r2SCAN ΔSCF on r2SCAN+rVV10 geometries run on H/Si(100)-(2×1) (1 ML, one H per dimer atom), Cl atom (in ClMoO2; bonded to Mo) of the adsorbed product of the step Si-H* + MoO2Cl2 → Si-MoO2Cl* + HCl, at a coverage of 0.85/nm² (remark: not checked against measurements; the product may have lower forms) finished: initial-state contribution to the Cl 2p3/2 core-level shift relative to Cl bonded to Mo in gas-phase MoO₂Cl₂ = -0.62 eV